First-principles data

formula  case  theory  remark  transition-state energy relative to that on the clean surface, both referenced to the gas phase [eV]
reaction cyclo[C(CCH)CHCHCHCHCH]* → cyclo[C(CCH)CCHCHCHCH]* + H* on Mo(110) precovered with 10.7 O per nm²  1.12 nm² surface supercell  r2SCAN+rVV10//rev-vdW-DF2  the same calculation in rev-vdW-DF2 missed its lab check on clean surfaces' barriers; the layer has a lower arrangement that the search missed; the layer rearranges into a higher form than its reference, and a lower one may exist  2.47
the reaction CH3OH* → CH3* + OH* on Ir(111) precovered with 1.9 (EtCp) per nm²  1.61 nm² cell  optB88-vdW//rev-vdW-DF2  the same calculation in rev-vdW-DF2 missed its lab check on clean surfaces' barriers; it binds differently on the clean surface; the clean surface's cell may differ in width  -0.15
the reaction RhCl(CO)2* + O* → RhCl(CO)* + CO2* on Rh(111) precovered with 6.0 O per nm²  1.01 nm² cell  rev-vdW-DF2  this method missed its lab check on clean surfaces' barriers; the layer rearranges into a higher form than its reference, and a lower one may exist; the barrier may be too low, as DFT didn't follow the whole path; the clean surface's value is doubtful  1.26
reaction NiCl* → Ni* + Cl* on Al/Ni-terminated NiAl(110) precovered with 6.4 CH per nm²  0.94 nm² surface supercell  optB88-vdW//rev-vdW-DF2  the same calculation in rev-vdW-DF2 missed its lab check on clean surfaces' barriers; the layer has a lower arrangement that the search missed; counts from the reactant's rearranged layer  -0.17